First-principles data

Task: estimate the DFT (r2SCAN) result for monoclinic In<sub>6</sub>P<sub>2</sub>As<sub>3</sub>Sb (No. 5).
Answer: lattice constant a 6.116 Å, lattice constant b 18.32 Å and c 6.116 Å

Q: What does HSE06+D3(BJ) give for a neutral O vacancy (site 1 of 4) in O2I (P21/c) (24-atom cell, O-rich) (remark: doubtful: it includes the strain energy of another functional's geometry)?
A: The formation enthalpy is 1.36 eV.

Task: estimate the hybrid DFT (HSE06) result for V_Sr× in tetragonal SrRuFeGe₂ (I4̄m2) (25-atom cell).
Answer: DOS within ~0.4 eV of E<sub>F</sub> 0.291 states/eV per atom, spin polarization near the Fermi level 6.90 %, M<sub>tot</sub> per cell 12.93 μ_B and largest atomic spin magnetic moment 3.051 μ_B

Q: What does hybrid DFT (HSE06) give for LaAgGeTe3 (P21/m)?
A: The theoretical largest energy gap near the Fermi level is 1.485 eV and the theoretical E<sub>gap</sub> (HOMO-LUMO) is 1.485 eV.

Q: What does DFT (r2SCAN) give for a Ca-for-Zn substitution (Ca<sub>Zn</sub>) in B1 ZnO (1 in every 27 substituted)?
A: The ΔE<sub>sub</sub> is -3.00 eV.

Q: What does DFT (r2SCAN) give for a C-for-Se substitution (C<sub>Se</sub>) in chalcopyrite CuAlSe<sub>2</sub> (No. 122) (C doping level: 3.12%)?
A: The lattice constant a is 5.571 Å, the c is 10.96 Å, the avg. dopant–NN distance (4 neighbors) is 1.929 Å and the volumetric strain based on volume per atom is -1.622 %.

Q: What does hybrid DFT (HSE06) give for the (001) surface of PtS2 (Fd-3m) (12.5 Å film)?
A: The theoretical E<sub>g</sub>^dir is 0.940 eV.

Task: estimate the PET-OMat-S (machine-learned potential) result for triclinic BaAsP<sub>2</sub> (No. 2).
Answer: atomic volume 26.5 Å^3/atom

Q: What does hybrid DFT (HSE06) give for an In-for-Ti substitution (In<sub>Ti</sub>) in cubic Laves phase TiCo<sub>2</sub> (1 in every 8 substituted)?
A: The ΔE<sub>sub</sub> is 0.94 eV.

Task: estimate the hybrid DFT (HSE06) result for the monoclinic RuSbAs(110) surface (No. 14) (t<sub>film</sub> = 12.4 Å).
Answer: theoretical bandgap 0.36 eV

Q: What does HISS give for Lu substituting for Sc in Sc2PtPd (P4/mmm) (1 in 16)?
A: The DOS within ~0.4 eV of E<sub>F</sub> is 0.448 states/eV per atom.

Q: What does DFT (PBEsol) give for tetragonal WFe<sub>3</sub>Si<sub>2</sub> (No. 123)?
A: The DOS within ~0.4 eV of E<sub>F</sub> is 0.618 states/eV per atom.

Task: estimate the DFT (PBEsol) result for the hexagonal TiNi<sub>6</sub>Ge<sub>6</sub>(10-11) surface (No. 191) (t<sub>film</sub> = 3.8 Å).
Answer: magnetic moment 0.00 μ_B/atom

Task: estimate the DFT (r2SCAN) result for a neutral Co-site vacancy (V<sub>Co</sub>) (next to 4 B, 4 Co and 7 Fe) in monoclinic Fe<sub>5</sub>Co<sub>3</sub>B<sub>4</sub> (No. 8) (36 atoms/cell).
Answer: average outward displacement of the defect's nearest neighbors -0.040 Å and largest host-atom relaxation distance 0.148 Å

Q: What does vdW-DF2 give for rhombohedral TaNb<sub>3</sub>Se<sub>8</sub> (No. 160) (remark: doubtful: the cells may differ in a second way, such as a distortion that only some of them made, so their differences needn't come from the stated change)?
A: The DOS within ~0.4 eV of E<sub>F</sub> is 0.699 states/eV per atom.

Task: estimate the PET-OMAD-S (machine-learned potential) result for the tetragonal MgPd<sub>8</sub>(100) surface (No. 139) (t<sub>film</sub> = 12.4 Å).
Answer: surface energy per unit area 1.93 J m⁻²

Task: estimate the SCAN+rVV10 result for the tetragonal Rh<sub>3</sub>Sn(100) surface (No. 139) (t<sub>film</sub> = 4.0 Å) (remark: doubtful: it includes the strain energy of another functional's geometry).
Answer: surface energy per unit area 2.16 J m⁻²

Task: estimate the DFT (PBEsol) result for the rhombohedral RbGdO<sub>2</sub>(11-20) surface (No. 166) (t<sub>film</sub> = 3.5 Å).
Answer: largest atomic spin magnetic moment 6.770 μ_B

Task: estimate the vdW-DF3-opt2 result for a (111) film of TaH2 (about 10 Å thick, with Cl for the outermost H).
Answer: E<sub>vac</sub> − E<sub>F</sub> 3.80 eV

Q: What does DFT (r2SCAN) give for Rh substituting for Ir in Ca4IrO6 (R-3c) (1 in 4)?
A: The lattice constant a is 9.317 Å, the c is 11.14 Å, the avg. dopant–NN distance (6 neighbors) is 2.053 Å and the volumetric strain based on volume per atom is -0.112 %.

Task: estimate the DFT (LDA) result for a two-dimensional (2D) nanosheet of monoclinic MnAsS<sub>4</sub> (No. 12) (1 monolayer).
Answer: E<sub>vac</sub> − E<sub>F</sub> 5.86 eV

Task: estimate the DFT (r2SCAN) result for substitutional Co (Co<sub>Fe</sub>) in hcp Fe (No. 194) (1 in every 36 substituted) (remark: doubtful: the cells may be in different spin or electronic states, so their differences needn't come from the stated change).
Answer: avg. dopant–NN distance (12 neighbors) 2.563 Å

Q: What does DFT (LDA) give for the orthorhombic MnFe<sub>2</sub>Ni<sub>3</sub>(010) surface (No. 38) (t<sub>film</sub> = 3.4 Å) (remark: doubtful: it includes the strain energy of another functional's geometry)?
A: The surface energy per unit area is 3.07 J m⁻².

Q: What does r2SCAN+SOC give for the orthorhombic WHg<sub>2</sub>TlF<sub>6</sub>(001) surface (No. 71) (t<sub>film</sub> = 9.7 Å)?
A: The DOS within ~0.2 eV of E<sub>F</sub> is 1.079 states/eV per atom.